Crystal; System; Method; Remark; Result
low-density amorphous structure of InGaZnO4 at 5.53 grams per cubic centimetre; "In atom (bonded to 5 O; 2.84 Å from the defect) at an O vacancy holding two H (charge +2; as one H on metal and a hydroxyl; the missing O was bonded to 3 In and 1 Ga; nearest metals Ga at 1.9 Å, In at 2.3 Å, In at 2.4 Å, In at 2.6 Å and In at 3.5 Å)"; r²SCAN; "such values missed their lab check, which had only other elements; a learned potential made the glass; includes a lasting rearrangement of the glass"; "¹¹⁵In quadrupolar coupling constant C_Q 109 MHz; asymmetry parameter of the nuclear quadrupole interaction 0.88"
amorphous In-Ga oxide (In:Ga = 3:1); In atom (bonded to 5 O at 2.08 to 2.20 Å), defect-free, quenched sample 3; HSE06 on r2SCAN geometries; "such values missed their lab check, which had only other elements; a learned potential made the glass"; ¹¹⁵In quadrupolar coupling constant C_Q -191 MHz
amorphous InGaZnO_x (In/Ga/Zn molar ratio 2/1/1); In atom (bonded to 6 O at 2.09 to 2.32 Å), pristine, quenched model 6; HSE06 on r2SCAN geometries; "such values missed their lab check, which had only other elements; a learned potential made the glass"; ¹¹⁵In quadrupolar coupling constant C_Q 250 MHz
amorphous InGaZnO_x (In/Ga/Zn molar ratio 10/1/1); "In atom (bonded to 6 O; 3.96 Å from the defect) at an O vacancy holding one H (charge -1; as H on metal; the missing O was bonded to 2 In and 1 Ga; nearest metals Ga at 2.0 Å, In at 2.7 Å, In at 3.0 Å, In at 3.1 Å and In at 3.4 Å)"; r²SCAN; "such values missed their lab check, which had only other elements; a learned potential made the glass; it may ionize in a larger cell; metals trap two of the electrons, and in HSE06 such forms are almost never as stable as charge +1; includes a lasting rearrangement of the glass"; "¹¹⁵In quadrupolar coupling constant C_Q 157 MHz; asymmetry parameter of the nuclear quadrupole interaction 0.78"